{"formula": "the gas-phase dissociative electron attachment e⁻ + MnCp(CO)2(PF3) → MnCp(CO)2⁻ + PF3", "xc": "PBE0-D3(BJ)//ωB97X-D3(BJ)", "remark": "not checked against measurements; the double hybrid and the other functionals disagree", "0 K thermochemical threshold energy [eV]": 0.62}
{"formula": "gas-phase dissociative electron attachment e⁻ + CoCp(C2Me2)(CO) → Co(C2Me2)(CO)⁻ + Cp", "case": "C2Me2: 2-butyne", "xc": "PBE0-D3(BJ)//ωB97X-D3(BJ)", "remark": "not checked against measurements; the double hybrid and the other functionals disagree; a ground state's spin is unsure", "0 K thermochemical threshold energy [eV]": 2.09}
{"formula": "process TeCl(NiPr2)(g) + e⁻ → Te(NiPr2)(g) + Cl⁺(g) + 2e⁻", "xc": "B2GP-PLYP-D3(BJ)//ωB97X-D3(BJ)", "remark": "not checked against measurements", "0 K thermochemical threshold energy [eV]": 15.55}
{"formula": "the gas-phase dissociative ionization e⁻ + Fe(CO)5 → Fe(CO)4 + CO⁺ + 2 e⁻", "xc": "CCSD(T)//ωB97X-D3(BJ)", "remark": "some of this molecule's thresholds have a large triples correction; a ground state's spin is unsure", "0 K thermochemical threshold energy [eV]": 15.86}
{"formula": "the gas-phase dissociative electron attachment e⁻ + SeMe(NHtBu) → Se(NHtBu)⁻ + CH3", "xc": "B2GP-PLYP-D3(BJ)//ωB97X-D3(BJ)", "remark": "not checked against measurements", "0 K thermochemical threshold energy [eV]": 0.86}
{"formula": "gas-phase dissociative ionization e⁻ + GaF3(SMe2) → GaF2(SMe2)⁺ + F + 2 e⁻", "xc": "CCSD(T)//ωB97X-D3(BJ)", "remark": "not checked against measurements", "0 K thermochemical threshold energy [eV]": 12.47}
{"formula": "gas-phase dissociative ionization e⁻ + RhCp(vtms)(CO) → RhCp(CO)⁺ + SiMe3(vinyl) + 2 e⁻", "case": "vtms: vinyltrimethylsilane", "xc": "B2GP-PLYP-D3(BJ)//ωB97X-D3(BJ)", "remark": "not checked against measurements", "0 K thermochemical threshold energy [eV]": 9.21}
{"formula": "gas-phase ion-pair formation e⁻ + AuCl(PMe3) → AuCl⁻ + PMe3⁺ + e⁻", "xc": "CCSD(T)//ωB97X-D3(BJ)", "remark": "not checked against measurements", "0 K thermochemical threshold energy [eV]": 8.83}
{"formula": "gas-phase dissociative electron attachment e⁻ + VCl3(OEt) → VCl2(OEt)⁻ + Cl", "xc": "CCSD(T)//ωB97X-D3(BJ)", "remark": "not checked against measurements; some of this molecule's thresholds have a large triples correction", "0 K thermochemical threshold energy [eV]": 1.36}
{"formula": "gas-phase dissociative ionization e⁻ + CuCp(C2H4) → Cu(C2H4) + Cp⁺ + 2 e⁻", "xc": "CCSD(T)//ωB97X-D3(BJ)", "remark": "not checked against measurements", "0 K thermochemical threshold energy [eV]": 12.68}
{"formula": "the gas-phase dissociative electron attachment e⁻ + Fe(CO)3(NCMe) → Fe(CO)2(NCMe)⁻ + CO", "case": "NCMe: acetonitrile", "xc": "r²SCAN-D4//ωB97X-D3(BJ)", "remark": "not checked against measurements", "0 K thermochemical threshold energy [eV]": -0.25}
{"formula": "the gas-phase ion-pair formation e⁻ + Ti(NHtBu)(OMe)3 → Ti(NHtBu)(OMe)2⁺ + OCH3⁻ + e⁻", "xc": "r²SCAN-D4//ωB97X-D3(BJ)", "remark": "not checked against measurements", "0 K thermochemical threshold energy [eV]": 8.75}